Computed values

At the DFT-r2SCAN level, a Nᵢ center in zircon-type ZrSiO₄ (remark: the spin is unsure; a lower state may be missing; the guest may have taken a host atom's site) shows a unpaired electrons (charge -3) of 0.0.
According to DFT-r2SCAN, a Br_O center in ordered Hf₀.₅Zr₀.₅O₂ (P1̄, No. 2) (an ordered alloy, on the 2i site with 1 Hf + 2 Zr + 1 O neighbours at a mean 2.20 Å) has a unpaired electrons (charge +3) of 0.0.
At the DFT-r2SCAN level, a Nb_Al center in cubic AlP (remark: the spin is unsure) shows a unpaired electrons (charge +2) of 0.0, a unpaired electrons (charge +1) of 1, a unpaired electrons (charge 0) of 2, a local moment on the Nb atom (charge +1, in its PAW sphere) of 0.70 μB and a local moment on the Nb atom (charge 0, in its PAW sphere) of 1.30 μB.
According to DFT-r2SCAN, a Ce_Ga center in ordered Ga₀.₇₅Al₀.₂₅P (P4̄3m, No. 215) (an ordered alloy) has a unpaired electrons (charge +1) of 0.0, a unpaired electrons (charge 0) of 1 and a local moment on the Ce atom (charge 0, in its PAW sphere) of 0.93 μB.
At the DFT-r2SCAN level, a Pᵢ center in ordered Mg₀.₁₂₅Zn₀.₈₇₅Se (F4̄3m, No. 216) (an ordered alloy) (remark: the spin is unsure; a lower state may be missing; the guest may have taken a host atom's site) shows a unpaired electrons (charge +3) of 0.0.
According to DFT-r2SCAN, a Se_N center in ordered Sc₀.₁₂₅Al₀.₈₇₅N (Cm, No. 8) (an ordered alloy, on the 2a site with 4 Al neighbours at a mean 1.94 Å) has a unpaired electrons (charge +1) of 0.0 and a unpaired electrons (charge 0) of 1.
At the DFT-r2SCAN level, a Mn_B center in Al₇BN₈ (Cm, No. 8) (an ordered alloy) shows a unpaired electrons (charge +2) of 2, a unpaired electrons (charge +1) of 3, a unpaired electrons (charge 0) of 4, a unpaired electrons (charge -1) of 5, a local moment on the Mn atom (charge +2, in its PAW sphere) of 1.99 μB and a local moment on the Mn atom (charge +1, in its PAW sphere) of 2.83 μB.
According to DFT-r2SCAN, Si on O's site in cubic La2O3 (Ia-3) has a unpaired electrons (charge +6) of 0.0, a unpaired electrons (charge +5) of 1, a unpaired electrons (charge +4) of 0.0, a unpaired electrons (charge +3) of 1, a unpaired electrons (charge +2) of 0.0 and a unpaired electrons (charge 0) of 0.0.
At the DFT-r2SCAN level, a Nᵢ center in rhombohedral perovskite LaAlO₃ (remark: the spin is unsure; a lower state may be missing; the guest may have taken a host atom's site) shows a unpaired electrons (charge -3) of 0.0.
According to DFT-r2SCAN, a Bi_P center in ordered In₀.₅Al₀.₅P (P4̄m2, No. 115) has a unpaired electrons (charge +1) of 1, a unpaired electrons (charge 0) of 0.0 and a local moment on the Bi atom (charge +1, in its PAW sphere) of 0.32 μB.
At the DFT-r2SCAN level, interstitial Mn in alpha-AlF3 (R-3c) (remark: a lower state may be missing) shows a unpaired electrons (charge +2) of 5, a unpaired electrons (charge +1) of 4, a local moment on the Mn atom (charge +2, in its PAW sphere) of 4.64 μB and a local moment on the Mn atom (charge +1, in its PAW sphere) of 3.82 μB.